formula & symmetry & method & result \\
\hline
Ca$_3$Co$_2$Sn$_7$ & Cmmm, no. 65 & r2SCAN & magnetic moment 0.00 μB per atom \\
AcPdScSe$_3$ & P2$_1$/m, no. 11 & r2SCAN & atomic volume 23.7 Å3/atom \\
NaNpMo2O8 & I-4 & r2SCAN+U & depth of the opposite-spin VBM below the overall VBM 2.71 eV; width of the fully spin-polarized energy window above the CBM 0.24 eV \\
Sc2RuGaC & P4/mmm & r2SCAN & average QTAIM charge of Sc 1.59 e; average QTAIM charge of Ru -0.46 e; average QTAIM charge of Ga -1.08 e; average QTAIM charge of C -1.65 e \\